First-principles data

When Sb substituting for Sn (site 1 of 8) in AuCuSn2 [P3m1] (1 in 24) is calculated with DFT (PBEsol), the substitution energy is 0.26 eV.

When the (11-20) surface of La2ZnVO6 [R-3] (8.4 Å film) is calculated with HSE12 (remark: doubtful: this k-mesh is coarse for a metal), the E<sub>vac</sub> − E<sub>CBM</sub> is 2.45 eV.

When the (110) face of Y<sub>2</sub>CuGa [No. 225] (4.9 Å thick) is calculated with DFT (r2SCAN), the average nearest-neighbor distance is 2.831 Å, the film thickness measured between the outermost atomic centers is 2.596 Å and the minimum nearest-neighbour distance is 2.755 Å.

We ran DFT-LDA on a thin (110)-oriented layer of Sr<sub>5</sub>MgIn<sub>4</sub> (approx. thickness 9 Å, Hg instead of the outermost In) (remark: doubtful) and found that its mean density of states in a window of roughly ±0.2 eV centred on E<sub>F</sub> is 0.731 states/eV per atom.